Calculated properties

crystal, space group, case, functional, γ_surf [J/m^2]
HgBeTe2(110) surface, I-42d, -, r2SCAN+rVV10, 0.39
TiPtPb(110) surface, F-43m, -, r²SCAN, 1.48
KZrS2(10-14) surface, R-3m, -, r²SCAN, 0.35
Ti2WRe(211) surface, Fm-3m, -, GGA-PBEsol, 2.88
calcium polonide(10-10) surface, P6_3/mmc, -, r²SCAN, 0.49
Hf2Ta2CN3(01-15) surface, R-3m, -, r²SCAN, 1.80
As2Te2Se, R-3m, (0001) surface, r2SCAN+rVV10, 0.11
SrCaAlGeO6(100) surface, F-43m, -, r2SCAN+rVV10, 1.47
TaNb6Al(41-50) surface, R-3m, -, r²SCAN, 2.47
ErScNb2Ru4(100) surface, P4/mmm, -, r²SCAN, 2.23
SnPo(100) surface, Fm-3m, -, r2SCAN+rVV10, 0.34
Be2PCl(112) surface, I-42d, -, r²SCAN, 0.53